DFT results

Al3Sc (space group Pm-3m), randomly placed Ru atoms on Al sites, 5.8 per 100 lattice sites, or 8% of the Al sites by LDA on PBEsol geometries -> density of states at the Fermi level 0.42 states/(eV atom)
Al (space group Fm-3m), Mg randomly substituted for Al, defect-to-lattice-site ratio 25.0:100 by LDA on PBEsol geometries -> density of states at the Fermi level 0.41 states/(eV atom)
CoSi2 (space group Fm-3m), Ag randomly substituted for Co, 12.1 defects per 100 lattice sites, i.e. 36% of the Co sublattice by r2SCAN on PBEsol geometries -> density of states at the Fermi level 0.25 states/(eV atom)
NiSi (space group Pnma), Ti randomly substituted for Ni, 6.2 defects per 100 lattice sites, i.e. 12% of the Ni sublattice by r2SCAN on PBEsol geometries (remark: a cell changed shape, which a film might not allow) -> density of states at the Fermi level 0.36 states/(eV atom)
W2N (space group I41/amd), suspended (001)-oriented film, 1.18 nm in thickness,, 18-atomic-layer slab, W-terminated on both sides, unrelaxed spacing of 0.14 Å to the subsurface N layer by PBEsol on rescaled r2SCAN geometries -> density of states at the Fermi level 0.594 states/(eV atom)
RuAl (space group Pm-3m), randomly placed F atoms on Ru sites, 6.1 per 100 lattice sites, or 12% of the Ru sites by r2SCAN on PBEsol geometries (remark: many defects may have changed form on relaxing; not fully relaxed) -> density of states at the Fermi level 0.66 states/(eV atom)
Al3Ti (space group I4/mmm), antisite mixing between the sublattices, D022 structure, Bragg-Williams order parameter 0.00 (1 = perfect order, 0 = random), initialized ferromagnetically by DFT-PBEsol (remark: a cell changed shape, which a film might not allow; relaxed without spin) -> density of states at the Fermi level 0.65 states/(eV atom), total energy per atom referenced to the perfect lattice 0.212 eV atom⁻¹
Ti (space group P63/mmc), free-standing 0.76 nm thick (10-10) film, 6 atomic layers, both faces Ti-terminated and cut 0.85 Å above the next layer by DFT-r2SCAN (remark: a lower magnetic state may have been missed; the relaxation wasn't fully converged; magnetic here, unlike the bulk, perhaps spuriously; functionals differ widely on its moments) -> density of states at the Fermi level 0.980 states/(eV atom)
TiSi2 (space group Fddd), randomly placed Mo atoms on Ti sites, 6.2 per 100 lattice sites, or 19% of the Ti sites by LDA on PBEsol geometries -> density of states at the Fermi level 0.24 states/(eV atom)
non-crystalline Ni48Al12N40, melt-quenched, ferromagnetic initial moments by r2SCAN on PBEsol geometries (remark: some light atoms bonded to each other; partly a metal with trapped N2 molecules; its elements have begun to separate, so it may depend on the cell's size; not fully relaxed; this functional tends to overestimate metals' moments; a learned potential made the glass) -> density of states at the Fermi level 0.46 states/(eV atom)
PdSi (space group Pnma), suspended (010)-oriented film, 0.86 nm in thickness,, 5-atomic-layer-thick film by PBEsol + non-self-consistent spin-orbit coupling on rescaled r2SCAN geometries -> density of states at the Fermi level 0.432 states/(eV atom)
OsAl (space group Pm-3m), free-standing [100] nanowire (d = 1.17 nm), 24 atoms per unit cell, composition Al12Os12 by PBEsol + non-self-consistent spin-orbit coupling on rescaled r2SCAN geometries (remark: functionals differ widely on its moments; run without spin, though it may be magnetic) -> density of states at the Fermi level 0.770 states/(eV atom)
CoAl (space group Pm-3m), antisite mixing between the sublattices, Bragg–Williams order parameter 0.75, with 1 for perfect order and 0 for complete disorder, initialized ferromagnetically by DFT-PBEsol (remark: from only two cells) -> density of states at the Fermi level 0.71 states/(eV atom), total energy per atom referenced to the perfect lattice 0.188 eV atom⁻¹
Nb3Al (space group Pm-3n), suspended (100)-oriented film, 1.5 nm in thickness,, 11-layer slab, Al/Nb-terminated on both sides by PBEsol on rescaled r2SCAN geometries (remark: functionals differ widely on its moments) -> density of states at the Fermi level 1.31 states/(eV atom)
PtAl (space group P213), suspended (100)-oriented film, 1.22 nm in thickness,, 10 atomic layers, both surfaces ending in Al/Pt, truncated 0.92 Å above the next Al/Pt layer, ordered top-side Cl adsorbate layer, 4.2 × 10¹⁴ atoms/cm² by PBEsol on rescaled r2SCAN geometries -> DOS(EF) normalised by the number of atoms in the conductor 0.232 states/(eV atom)
W (space group Im-3m), Ga randomly substituted for W, defect-to-lattice-site ratio 3.0:100 by r2SCAN on PBEsol geometries -> density of states at the Fermi level 0.39 states/(eV atom)
NbAs (space group I41md), suspended (112)-oriented film, 0.68 nm in thickness,, 6 atomic layers thick, inequivalent surfaces, Nb-terminated top covered by an ordered hydrogen overlayer at 3.2 atoms nm⁻² by RPBE on rescaled r2SCAN geometries (remark: functionals differ widely on its moments) -> DOS(EF) normalised by the number of atoms in the conductor 0.462 states/(eV atom)
Cu (space group Fm-3m), suspended (111)-oriented film, 3.1 nm in thickness,, 15 atomic planes, ordered array of 9 O adatoms per nm² on the upper surface by DFT-r2SCAN (remark: magnetic here, unlike the bulk, perhaps spuriously; functionals differ widely on its moments) -> DOS(EF) normalised by the number of atoms in the conductor 0.304 states/(eV atom)
Ir (space group Fm-3m), Ge randomly substituted for Ir, defect-to-lattice-site ratio 2.9:100 by LDA on PBEsol geometries -> density of states at the Fermi level 0.88 states/(eV atom)
WSi2 (space group I4/mmm), free-standing 1.14 nm thick (110) film, 5 atomic layers, with 5.6 H atoms/nm² adsorbed in an ordered layer on the top face by PBEsol + non-self-consistent spin-orbit coupling on rescaled r2SCAN geometries -> DOS(EF) normalised by the number of atoms in the conductor 0.395 states/(eV atom)
ZrSi2 (space group Cmcm), suspended (010)-oriented film, 3.22 nm in thickness,, 21-atomic-layer slab, Si-terminated on both sides, unrelaxed spacing of 2.14 Å to the subsurface Zr layer by PBEsol on rescaled r2SCAN geometries -> density of states at the Fermi level 0.358 states/(eV atom)
Os2Al3 (space group I4/mmm), suspended (110)-oriented film, 1.1 nm in thickness,, 5-atomic-layer-thick film by PBEsol + non-self-consistent spin-orbit coupling on rescaled r2SCAN geometries -> density of states at the Fermi level 0.755 states/(eV atom)
NiAl (space group Pm-3m), Ti randomly substituted for Al, 2.8 defects per 100 lattice sites, i.e. 6% of the Al sublattice by DFT-PBEsol -> density of states at the Fermi level 0.40 states/(eV atom)
Al3Ir (space group P63/mmc), free-standing 0.98 nm diameter [0001] nanowire, 38 atoms per repeat, as Al28Ir10 by DFT-r2SCAN (remark: partly reconstructed from the ideal cut; magnetic here, unlike the bulk, perhaps spuriously; another spin state competes) -> density of states at the Fermi level 0.435 states/(eV atom)